Calculated properties

## orthorhombic Rb$_2$Ce$_2$Fe$_4$O$_9$ (Cmmm, orthorhombic)
r2SCAN+U results
electron DOS mass m$_{de}$: 2.8 m_0
N$_C$ (300 K): 1.2e+20 cm^-3
energy offset of the next same-spin conduction band: 0.37 eV
valence band DOS mass: 25 m_0
valence band effective density of states N$_v$ at 300 K: 3.1e+21 cm^-3
VB1–VB2 splitting in the spin channel of the VBM: 0.00 eV